C40 niobium disilicide [P6422], (11-20) facet, 8.7 Å thin film; r2SCAN; work function Φ 4.15 eV; vs experiment: NbSi2 (P6222): work function 4.19 eV (298 K)
BaBiO3 [P-1], Sn substituting for Bi (site 2 of 2), 1 in 6; HSE06; near-Fermi-level density of states (DOS, window half-width ≈ 0.4 eV) 0.062 states/eV per atom
iridium monoboride [Cmcm], (100) facet, 6.0 Å thin film; PBEsol; near-Fermi-level density of states (DOS, window half-width ≈ 0.2 eV) 0.441 states/eV per atom
SrPtH4 [Immm]; HSE06; E_form -0.61 eV per atom
Ca6AuAg [I4/mmm], H(i)⁰ center, 32-atom supercell, referenced to the pure elements; r2SCAN; ΔE_f -0.76 eV
FeCo4Ge [C2/m], (100) facet, 14.9 Å thin film; PBEsol; near-Fermi-level density of states (DOS, window half-width ≈ 0.2 eV) 1.142 states/eV per atom; electron spin polarization in an energy window around E_F -56.50 %; maximum atom-resolved spin moment 2.426 μB
AuCu3 [I4/mmm], (100) facet, 3.7 Å thin film; EAM (force field); E_surf 1.50 J/m²
CsLiHgTe2 [I-4m2], Sb substituting for Hg, 1 in 5; r2SCAN; lattice constant a 4.812 angstrom; c-axis lattice parameter 15.37 angstrom; average nearest-neighbor distance at the 4-coordinate dopant site 3.011 angstrom; lattice volume change on a per-atom basis 3.632 %